Calculated properties

crystal	space group	method	remark	result
Ti₂CdC MAX phase	-	r²SCAN	metallic, and in good metals electrons carry most of the heat	electronic thermal conductivity by Wiedemann Franz at 300 K 45 W/(m K); bulk over shear modulus 1.76; longitudinal sound speed 5.97 km/s; transverse sound speed 3.39 km/s; mean sound speed 3.77 km/s; Debye temperature 456 K; minimum lattice thermal conductivity 1.2 W/(m K)
MnCu₃	I4/mmm	r²SCAN	metallic, and in good metals electrons carry most of the heat	electronic thermal conductivity by Wiedemann Franz at 300 K (PBEsol) 180 W/(m K); bulk over shear modulus 2.44; longitudinal sound speed 5.10 km/s; transverse sound speed 2.63 km/s; mean sound speed 2.94 km/s; Debye temperature 380 K; minimum lattice thermal conductivity 1.1 W/(m K)
Pd₂CuAl₄	P4/mmm	r²SCAN	metallic, and in good metals electrons carry most of the heat	electronic thermal conductivity by Wiedemann Franz at 300 K 99 W/(m K); bulk over shear modulus 2.61; longitudinal sound speed 5.88 km/s; transverse sound speed 2.96 km/s; mean sound speed 3.32 km/s; Debye temperature 400 K; minimum lattice thermal conductivity 1.1 W/(m K)
LaPd	Cmcm	r²SCAN	metallic, and in good metals electrons carry most of the heat	electronic thermal conductivity by Wiedemann Franz at 300 K 32 W/(m K); bulk over shear modulus 4.01; longitudinal sound speed 3.43 km/s; transverse sound speed 1.49 km/s; mean sound speed 1.68 km/s; Debye temperature 170 K; minimum lattice thermal conductivity 0.41 W/(m K)
Ti8ON4	P-4m2	r²SCAN	metallic, and in good metals electrons carry most of the heat	electronic thermal conductivity by Wiedemann Franz at 300 K 8.6 W/(m K); bulk over shear modulus 2.42; longitudinal sound speed 8.08 km/s; transverse sound speed 4.17 km/s; mean sound speed 4.67 km/s; Debye temperature 616 K; minimum lattice thermal conductivity 1.8 W/(m K)
Ho₃Rh₉Sn₃Si₂	P6̄2m	r²SCAN	metallic, and in good metals electrons carry most of the heat	electronic thermal conductivity by Wiedemann Franz at 300 K 20 W/(m K); bulk over shear modulus 2.15; longitudinal sound speed 5.08 km/s; transverse sound speed 2.72 km/s; mean sound speed 3.04 km/s; Debye temperature 354 K; minimum lattice thermal conductivity 0.90 W/(m K)
Ta₄Nb₃	R3̄m	r²SCAN	metallic, and in good metals electrons carry most of the heat	electronic thermal conductivity by Wiedemann Franz at 300 K 37 W/(m K); bulk over shear modulus 3.62; longitudinal sound speed 4.46 km/s; transverse sound speed 2.00 km/s; mean sound speed 2.26 km/s; Debye temperature 256 K; minimum lattice thermal conductivity 0.68 W/(m K)
Hf₂TaSi₂	P4/mbm	r²SCAN	metallic, and in good metals electrons carry most of the heat	electronic thermal conductivity by Wiedemann Franz at 300 K 47 W/(m K); bulk over shear modulus 1.43; longitudinal sound speed 5.42 km/s; transverse sound speed 3.26 km/s; mean sound speed 3.60 km/s; Debye temperature 416 K; minimum lattice thermal conductivity 1.0 W/(m K)
NbPd₂Te₃	P2₁/m	r2SCAN+rVV10	metallic, and in good metals electrons carry most of the heat	electronic thermal conductivity by Wiedemann Franz at 300 K (r2SCAN) 5.6 W/(m K); bulk over shear modulus 1.93; longitudinal sound speed 2.87 km/s; transverse sound speed 1.59 km/s; mean sound speed 1.77 km/s; Debye temperature 181 K; minimum lattice thermal conductivity 0.40 W/(m K)
V6CoRh	Pm-3	r²SCAN	metallic, and in good metals electrons carry most of the heat	electronic thermal conductivity by Wiedemann Franz at 300 K 30 W/(m K); bulk over shear modulus 1.94; longitudinal sound speed 7.05 km/s; transverse sound speed 3.90 km/s; mean sound speed 4.34 km/s; Debye temperature 552 K; minimum lattice thermal conductivity 1.5 W/(m K)
Nb6WPd	I4/mmm	r²SCAN	metallic, and in good metals electrons carry most of the heat	electronic thermal conductivity by Wiedemann Franz at 300 K 32 W/(m K); bulk over shear modulus 3.15; longitudinal sound speed 5.28 km/s; transverse sound speed 2.49 km/s; mean sound speed 2.80 km/s; Debye temperature 322 K; minimum lattice thermal conductivity 0.85 W/(m K)
Zr3GaC	Cmcm	r²SCAN	metallic, and in good metals electrons carry most of the heat	electronic thermal conductivity by Wiedemann Franz at 300 K 18 W/(m K); bulk over shear modulus 1.49; longitudinal sound speed 6.33 km/s; transverse sound speed 3.76 km/s; mean sound speed 4.17 km/s; Debye temperature 475 K; minimum lattice thermal conductivity 1.1 W/(m K)
SnNbS₂	P6₃/mmc	r²SCAN	metallic, and in good metals electrons carry most of the heat	electronic thermal conductivity by Wiedemann Franz at 300 K 22 W/(m K); bulk over shear modulus 2.36; longitudinal sound speed 4.70 km/s; transverse sound speed 2.45 km/s; mean sound speed 2.74 km/s; Debye temperature 295 K; minimum lattice thermal conductivity 0.70 W/(m K)
HfIrCu₄	F4̄3m	r²SCAN	metallic, and in good metals electrons carry most of the heat	electronic thermal conductivity by Wiedemann Franz at 300 K 20 W/(m K); bulk over shear modulus 2.78; longitudinal sound speed 4.74 km/s; transverse sound speed 2.34 km/s; mean sound speed 2.62 km/s; Debye temperature 332 K; minimum lattice thermal conductivity 0.94 W/(m K)
Cu₄Ge	I4/m	r²SCAN	metallic, and in good metals electrons carry most of the heat	electronic thermal conductivity by Wiedemann Franz at 300 K 110 W/(m K); bulk over shear modulus 2.90; longitudinal sound speed 4.92 km/s; transverse sound speed 2.39 km/s; mean sound speed 2.68 km/s; Debye temperature 347 K; minimum lattice thermal conductivity 1.0 W/(m K)
ZrTa₂N	P4/nmm	r²SCAN	metallic, and in good metals electrons carry most of the heat	electronic thermal conductivity by Wiedemann Franz at 300 K 22 W/(m K); bulk over shear modulus 2.66; longitudinal sound speed 5.07 km/s; transverse sound speed 2.54 km/s; mean sound speed 2.85 km/s; Debye temperature 341 K; minimum lattice thermal conductivity 0.91 W/(m K)